Calculated properties

Crystal	Symmetry	Case	Method	Remark	Result
In2Ga3Sb5	R3m	+1% biaxial strain in the (0001) plane	PBE	-	ΔE vs. the undeformed cell 1.529 meV atom⁻¹; average of the two in-plane principal stresses (tension taken as positive) 0.813 GPa
Ce2Pt2CdPb	Cm	+1.5% equibiaxial strain in (001)	MACE-MPA-0 (machine-learned potential)	-	ΔE vs. the undeformed cell 3.894 meV atom⁻¹; average of the two in-plane principal stresses (tension taken as positive) 1.633 GPa
ZrMoP	P-62m	-0.8% equibiaxial strain in (0001)	optB88-vdW	doubtful: it includes the strain energy of another functional's geometry	ΔE vs. the undeformed cell 12.42 meV atom⁻¹
In2Ga2As3Sb	Pm	+3% biaxial strain in the (001) plane, other dimensions held	PBEsol	-	ΔE vs. the undeformed cell 18.57 meV atom⁻¹; average of the two in-plane principal stresses (tension taken as positive) 3.478 GPa